formula & space group & system & theory & remark & result \\
\hline
FeGa5 & I4/mcm & Co substituting for Fe, 1 in 8 & DFT (r2SCAN) & doubtful & total magnetization of the cell 10.63 μB \\
(010)-oriented barite-type TlO$_4$Cl surface & - & 8.6 Å film & DFT-PBEsol & - & electron affinity χ 2.77 eV \\
cubic Mo$_3$Al$_2$C & #213 & Na atom occupying a Mo lattice site, 1 in 12 & DFT (LDA) & doubtful: it includes the strain energy of another functional's geometry & substitution energy E$_{sub}$ 2.05 eV \\
(110)-oriented tetragonal V$_5$CoPt$_4$ surface & #123 & 5.6 Å film & DFT-PBEsol & - & γ$_{surf}$ 2.91 J/m2 \\